## tetragonal CoIrMo₄Si₂ in P4̄m2
HSE06 hybrid DFT results
atomic volume: 14 Å³ per atom

## monoclinic MnS₃Sn in P2₁/m
DFT-LDA results
remark: doubtful: it includes the strain energy of another functional's geometry
formation enthalpy: -0.6 eV/atom

## Ta3Nb2CrC6 in P3m1, -3% uniaxial strain along [1-100]
GGA-PBEsol results
a-axis lattice constant: 3.062 Å
c: 15.14 Å
ρ_calc: 11.32 g cm⁻³
mean nearest-neighbour distance: 2.155 Å
shortest C–neighbor distance in the first coordination shell: 2.068 Å
maximum first-shell C–neighbour separation r_max: 2.232 Å

## beta-Al₂O₅Ti in Cmcm
HSE06 hybrid DFT results
effective mass of electrons: 2.41 m0

## K2MnGeF6 in R-3, +2% biaxial strain in the (0001) plane
PBEsol+DMFT results
largest long-lived d-shell local moment in the paramagnetic state: 4.911 μB
largest instantaneous d-shell magnetic moment: 4.920 μB

## ReTe2Cl12 in P-1, +1.2% uniaxial strain along [001]
r²SCAN-L results
highest spin moment of any atom: 2.217 μB

## HfZrV4 in Cm, on the lattice of ZrTaV4
r²SCAN+SOC results
mean density of states in a window of roughly ±0.4 eV centred on E_F: 1.614 states/eV per atom

## tetragonal Au₂BeF₄ in I4̄2m, constrained to the BeAg₂F₄ lattice
HSE06 hybrid DFT results
calculated electronic band gap: 1.0 eV

## Co21Ga2B6 in Fm-3m, at 2 GPa
r2SCAN meta-GGA results
atomic volume: 10 Å³ per atom

## Li2GeI4 in I4/mmm
BEEF-vdW results
atomic volume: 38 Å³ per atom

## monoclinic Al₂Cs₂SSe₃ in Pm
GGA-PBEsol results
isotropic aggregate V_S: 1.260 km/s
Debye temperature from elastic wave velocities: 127.1 K

## trigonal Al₄AsN₂Sb in P3m1, at 10 GPa
DFT-LDA results
calculated electronic band gap: 0.0 eV

## Rb2CoF4 in I4/mmm, spins alternating (110) planes
HSE06 hybrid DFT results
highest spin moment of any atom: 2.756 μB

## orthorhombic Mo₃Nb in Cmcm
GGA-PBEsol results
remark: doubtful
mean density of states in a window of roughly ±0.2 eV centred on E_F: 0.469 states/eV per atom

## orthorhombic Bi₂Ru in Pnnm
SCAN results
formation enthalpy: 0.1 eV/atom

## rhombohedral C₂GeSi in R3m, at 3 GPa
TASK results
mean density of states in a window of roughly ±0.2 eV centred on E_F: 0.153 states/eV per atom

## trigonal AlGaN₂ in P3̄m1
HSE06 hybrid DFT results
calculated E_g^dir: 3.588 eV

## Al2TeSe, sheet
HSEsol results
calculated E_g^dir: 2.745 eV

## ZrTe2 in P63mc
DFT-LDA results
mean density of states in a window of roughly ±0.2 eV centred on E_F: 0.369 states/eV per atom

## monoclinic As₈Ga₃In₅ in C2/m, constrained to the In₅Ga₃Sb₈ lattice
r2SCAN meta-GGA results
mean nearest-neighbour distance: 2.675 Å
average distance from the As site to its 6 nearest neighbors: 2.995 Å

## P2-type CoNaO₂
HSE06 hybrid DFT results
calculated E_g^dir: 4.156 eV

## tetragonal AlCo₂GaPd₂Ti₂ in P4̄m2
GGA-PBEsol results
formation enthalpy: -0.6 eV/atom

## monoclinic Al₃AsInP₂Sb in Cm, biaxially strained by +2% in the (100) plane
r2SCAN meta-GGA results
atomic volume: 25 Å³ per atom

## tetragonal InSn₃ in I4̄2d
HSE06 hybrid DFT results
remark: doubtful: it includes the strain energy of another functional's geometry
formation enthalpy: 0.1 eV/atom